## YPtPdIn (110) (space group #216), film thickness 11.8 Å
HSE06 results
mean density of states in a window of roughly ±0.2 eV centred on E_F: 0.450 states/eV per atom

## V4AgTe8 (001) (space group #216), film thickness 10.9 Å
r2SCAN results
mean density of states in a window of roughly ±0.2 eV centred on E_F: 0.467 states/eV per atom
spin polarisation near the Fermi level: 18.26 %
maximum spin magnetic moment on a single atom: 2.024 μ_B

## Ag2CuAl2 (11-20) (space group #160), film thickness 7.1 Å
PBEsol results
mean density of states in a window of roughly ±0.2 eV centred on E_F: 0.347 states/eV per atom

## Mg5Zn (110) (space group #123), film thickness 4.5 Å
LDA results
mean density of states in a window of roughly ±0.2 eV centred on E_F: 0.662 states/eV per atom